Simulation summary

Within r²SCAN, Li6Hf2O7 (space group C2/c) is found to have an average net Bader charge per Li atom of 0.89 e, an average net Bader charge per Hf atom of 2.66 e and an average net Bader charge per O atom of -1.52 e.

Within r²SCAN, Ba4Au2In (space group #65) is found to have a Vzz at the In nucleus of 8.89 ×10²¹ V/m², a ηQ(In) of 0.20, a magnitude of the In quadrupole coupling constant of 166 MHz and a highest NQR transition frequency for In of 27.6 MHz.